Calculated properties

gaseous Zn(SMe)2, name: bis(methanethiolato)zinc; binary-encounter-Bethe (BEB) theory on Hartree-Fock orbitals with an ωB97M-V threshold (remark: not checked against measurements); total electron-impact ionization cross section at 10 eV: 0.476 Å²; total electron-impact ionization cross section at 12 eV: 1.71 Å²; total electron-impact ionization cross section at 15 eV: 3.83 Å²; total electron-impact ionization cross section at 20 eV: 7.40 Å²; total electron-impact ionization cross section at 30 eV: 12.1 Å²; total electron-impact ionization cross section at 50 eV: 15.6 Å²
gaseous MoO2(NEtMe)2; PBE0-D3(BJ); electric dipole moment: 4.78 D; E(HOMO): -6.47 eV; calculated E_LUMO − E_HOMO: 5.05 eV; zero point energy: 597.5 kJ/mol; S°(298 K): 523 J/(mol K); harmonic wavenumber of the strongest infrared band: 3003 cm-1